DFT results

Within GGA-PBEsol, anatase TiO2 with 4 interstitial H and 1 Ti vacancy in 8 formula units (stress-free P1 structure, lowest-energy arrangement identified, parent anatase axes, a ≤ b) (remark: the same calculation in PBEsol on the r2SCAN+rVV10 structure missed its lab check) is found to have an optical permittivity along a of 6.32, an optical permittivity along b of 5.94 and an optical permittivity along c of 5.27. An inhibitor layer of butylphosphonic acid (bound by BuPO3H2 + H* → PC4H10O3* + H2) on dimerized Si(100)-(2×1) surface saturated with one H atom per dimer atom (in-plane cell area 1.18 nm², areal density of 0.8 molecules/nm²) was studied in r²SCAN+rVV10 (remark: this layer may not form), where its highest occupied level of the slab (relative to vacuum) equals -4.82 eV and its lowest unoccupied level of the slab (relative to vacuum) equals -3.18 eV. Within HSE06-D3//r²SCAN+rVV10, Cl2 on bare low-quartz SiO2(0001) with siloxane bridges (molecularly adsorbed at 0.70 per nm²) (remark: not checked against measurements) is found to have an adsorption energy (negative if bound) of -0.24 eV. Within RPBE//r²SCAN+rVV10, the reaction O-H* + Hf(MeCp)2Me(OMe) → O-Hf(MeCp)Me(OMe)* + MeCpH (first ligand exchange) on monoclinic HfO2(-111) ALD starting surface with 2.3 terminal hydroxyls and 2.3 bridging hydroxyls (OH) per nm² (1.31 nm² slab cell) (remark: r2SCAN+rVV10 missed its lab check on barriers; a higher saddle may lie on the way; crowded by its periodic images) is found to have an activation barrier (from the adsorbed state) of 0.79 eV, a transition-state energy (relative to the separated reactants) of 2.24 eV, a reverse barrier (from the adsorbed products) of 2.29 eV and an overall barrier (largest rise from any state to a later one, desorption included) of 2.24 eV. Within ωB97M-V//ωB97X-D3(BJ), the gas-phase dissociative ionization e⁻ + Pt(C2H4)(CO)2 → Pt(CO)2⁺ + C2H4 + 2 e⁻ (remark: not checked against measurements; far from the other functionals) is found to have a thermochemical threshold energy at 0 K of 9.84 eV. Within r²SCAN on r²SCAN+rVV10 geometries, reacted Si2H6 (split into 2 × SiH2 (on O and Ru) and 2 × H (on Ru)) on (2×2)-O/Ru(0001) (0.25 ML, hcp hollow) (adsorbed at a surface density of 0.99 × 10¹⁴ per cm²) (remark: other products may be lower) is found to have a work function with the adsorbate of 4.87 eV. Within r²SCAN+rVV10, a gain peak (mostly the scissor of NH2 bonded to Al) in the infrared difference spectrum (after less before, reacting groups only, field normal to the surface, 20 cm-1 line width) of the step N-H* + MoO2Cl2 → N-MoO2Cl* + HCl on AlN(10-10) with NH2 and H coadsorbed one per site on all first-layer Al and N atoms respectively (lateral cell size 0.9 nm²) (remark: not checked against measurements; the product may have lower forms) is found to have an infrared intensity gained (per cell, as that of one line of the same height) of 20 km/mol. Within LC-ωPBE-D3(BJ)/SMD//B3LYP-D4, the aqueous-phase attack of the OH⁻ ion that cleaves the Si–N bond of Si(NHSiH3)2F-NHSiH3 (a cluster representing silicon nitride) (3 extra explicit H2O, [etchant] = 1 M, associative pathway) (remark: this method missed its lab check; the change with temperature is unreliable; ωB97M-V's Si-N barriers are far below those from measured etch rates) is found to have a log10 of the Eyring rate per bond in s⁻¹ (80 °C, 1 mol/L of etchant) of 2.4. the reaction Co(EtCp)2(g) + 2 SiH3N(CH3)2(g) → CoSi2(s) + 2 cyclo[C(CHCH3)CHCHCHCH](g) + 2 HN(CH3)2(g) + 3 H2(g) was studied in ωB97M(2) with measured sublimation enthalpies and rev-vdW-DF2's formation energy of the solid (remark: the same calculation in ωB97M-V missed its lab check), where its reaction enthalpy at 298 K equals 2.25 eV. Within PBE0-D3(BJ)//ωB97X-D3(BJ), gaseous IrF(CO) (name: carbonylfluoroiridium) (remark: not checked against measurements) is found to have a vertical ionization energy of 10.14 eV, an adiabatic ionization energy of 9.74 eV, a vertical electron affinity of 2.80 eV, an adiabatic electron affinity of 2.96 eV and an anion vertical detachment energy of 3.10 eV. the H3O⁺-assisted aqueous reaction of HF with the low-k SiOCH model cluster Si(OSiH3)(CH3)2-OSiH3 that breaks the Si–O bond (direct reaction with 1 M pre-associated etchant without forming an adduct, 3 extra explicit solvent waters) was studied in PBE0-D3(BJ)/SMD//B3LYP-D4 (remark: this method missed its lab check), where its Gibbs energy barrier at 25 °C (largest rise from the reactants or any minimum reached first) equals 84.6 kJ/mol and its log10 of the Eyring rate per bond in s⁻¹ (25 °C, 1 mol/L of preassociated etchant) equals -2.0. Within ωB97M-V//ωB97X-D3(BJ), the gas-phase dissociation GeMe(OMe)3⁻ → Ge(OMe)3⁻ + CH3 (remark: not checked against measurements; the ion is at best metastable) is found to have a dissociation energy at 0 K of 0.44 eV. Within r²SCAN+rVV10, antipolar orthorhombic Pbca ZrO2 with a scandium cation fraction of 6.25% and a compensating oxygen-vacancy concentration of 1.56% of O sites (in-plane lattice fixed to the polar phase's (001) plane at +2% biaxial strain, most stable orientation of this phase, one Zr30Sc2O63 special quasirandom structure) is found to have a volume per cation site of 34.31 Å³ and a mean in-plane stress (positive if tensile) of 6.6 GPa. the elementary step HCOOH* + * → HCOO* + H* on Mo(110) was studied in harmonic transition-state theory on RPBE//rev-vdW-DF2, where its log10 of the forward rate constant in s⁻¹ (200 °C) equals 8.5, its log10 of the forward rate constant in s⁻¹ (300 °C) equals 9.3, its log10 of the forward rate constant in s⁻¹ (400 °C) equals 9.9, its log10 of the backward rate constant in s⁻¹ (300 °C, per site at unit coverages) equals -0.9 and its log10 of the reaction probability per collision from the gas (300 °C) equals -2.8. Within r²SCAN+rVV10, antipolar orthorhombic (Pbca) ZrO2 with Al on 6.25% of the cation sites and F on 3.12% of the anion sites (stress-free, one quasi-random Zr30Al2O62F2 cell) (remark: not checked against measurements) is found to have a shortest edge of the pseudocubic cell of 5.021 Å, a middle edge of the pseudocubic cell of 5.074 Å and a longest edge of the pseudocubic cell of 5.225 Å. the reaction CF3OCHF2(g) + e⁻ → CHF2O(g) + CF3⁺(g) + 2e⁻ (parent molecule: difluoromethyl trifluoromethyl ether) was studied in ωB97M-V//ωB97X-D3(BJ), where its thermochemical threshold energy at 0 K equals 13.38 eV.